rhombohedral Zn2AsBr (space group R3m), +1.5% shear strain between [0001] and [1-100] by LDA -> ⟨dNN⟩ 2.395 Å, shortest Zn–X distance (X in the first shell) 2.311 Å, distance from zinc to the furthest atom in its first coordination sphere 2.343 Å
SiCO4 (space group C2221), -2.4% uniaxial strain along [001] by PBE+D3 -> conduction-band effective mass 0.57 m_0
triclinic HfWGeSiO8 (space group P-1) by PET-MAD-S 1.6 (machine-learned potential) -> Voigt–Reuss–Hill shear modulus 151.7 GPa, VRH Young's modulus 381.7 GPa, Poisson's ratio (Hill) 0.258, speed of sound (longitudinal, polycrystalline) 7.587 km s⁻¹, polycrystalline shear wave velocity 4.333 km s⁻¹, Debye temperature ΘD from the average sound velocity 662.7 K
cubic HgSn2 (space group Fm-3m) by PBE -> average volume per atom 30 Å^3/atom
monoclinic ordered Hf0.5Zr0.5Cl4 (space group P2), +3% biaxial strain in the (001) plane, other dimensions held by PBE+D3(BJ) (remark: doubtful) -> conduction-band effective mass 6.67 m_0
trigonal LaLuSc2O6 (space group P-3m1), +0.5% biaxial strain in the (0001) plane by PBE -> mh* (harmonic average over directions) 1.924 m_0, strain energy per atom 0.414 meV atom⁻¹, mean in-plane stress σ∥ (positive = tensile) 1.116 GPa
tetragonal MoFeGa2Ge2 (space group P-4m2), +0.8% uniaxial strain along [100] by LDA -> c-axis lattice parameter 5.758 Å, ρ_calc 7.946 g/cm³, ⟨dNN⟩ 2.489 Å, shortest Fe–X distance (X in the first shell) 2.537 Å, distance from iron to the furthest atom in its first coordination sphere 2.815 Å, mean ε_trans -0.299 %
orthorhombic magnesium germanium diarsenide (space group Pna21) by PET-OMat-S (machine-learned potential) -> bulk modulus B 51 GPa
orthorhombic W2MoO9 (space group Cmmm), -1.6% uniaxial strain along [001] by PBE -> a-axis length 7.468 Å, unit-cell edge length b 12.91 Å, c-axis lattice parameter 3.768 Å, ρ_calc 5.556 g/cm³, ⟨dNN⟩ 1.901 Å, shortest Mo–X distance (X in the first shell) 1.884 Å
tetragonal yttrium orthophosphate (space group I41/amd), on the lattice of YAsO4 by PBE -> ⟨dNN⟩ 1.719 Å, ⟨d⟩ from the P site to its 4 NNs 1.577 Å
monoclinic Sn3Ge2Si (space group Cm) by r2SCAN -> density of states N(E) averaged over approximately EF ± 0.2 eV 0.034 states/eV per atom
cubic rhenium(VI) oxide (space group Pm-3m) by r2SCAN (remark: without LO-TO splitting) -> highest phonon wavenumber at q = 0 (without LO–TO splitting) 693 cm^-1